First-principles data

formula, symmetry, system, measured, theory, calculated band gap [eV]
InGaY2N4, R3m, +2.4% uniaxial strain along [11-20], -, DD-r2SCANH, 1.86
rhombohedral Pt3STe5, "R3, #146", -, -, r2SCAN+D3(BJ), 0.00
rhombohedral Sb2ScAlO6, "R3m, #160", strained +1.5% in shear between [1-100] and [0001], -, HSE06, 4.37
2-MnP4, "P-1, #2", (010)-plane biaxial strain: -2%, "unstrained MnP4 (monoclinic 8-layer (8L), C2/c): band gap = 0.28 eV (single crystal, thermal gap, twice the resistivity activation energy, resistivity vs temperature)", mTASK, 0.87
trigonal CrCdGaF6, "P312, #149", -, -, HSE06, 4.67
monoclinic MgAgGaTe3, "Cm, #8", -, -, HSE03, 0.85
BaBe2PAs, I4mm, -, -, LDA (VWN), 0.00
monoclinic Rh8CoNi, "P2/m, #10", -, -, PBEsol+SOC, 0.00